[r²SCAN] InPd₂La₂ (space group P4/mbm): atomic volume = 25 A^3/atom
[r²SCAN] Zn₄SSeTe₂ (space group C2/m): mean Zn-site bond distance (CN = 6) = 2.742 Å
[HSE06] cubic NbScPb₂O₆ (space group Fm3̄m): D_calc = 8.048 g/cm^3, average nearest-neighbour interatomic distance = 2.164 Å, cell parameter a = 8.118 Å, mean Pb-site bond distance (CN = 12) = 2.871 Å
[rev-vdW-DF2] Cd3Hg5O8 (space group P1), at 4 GPa: atomic volume = 14 A^3/atom
[optPBE-vdW] La3RuSn (space group Pm-3m), at 2 GPa: atomic volume = 32 A^3/atom
[WC] MnMg₂N₃ (space group P1̄): total magnetic moment per atom = 0.0 μ_B/atom
[HSE12] GaAuSTe (space group R3m), at the lattice parameters of InGaSTe: computed E_gap = 0.0 eV
[SOGGA11] Sn5SSe3Te (space group I4mm), +2% uniaxial strain along [001], other dimensions held: energy relative to the unstrained structure = 4.859 meV per atom, longitudinal stress in uniaxial tension (+) or compression (−) = 3.085 GPa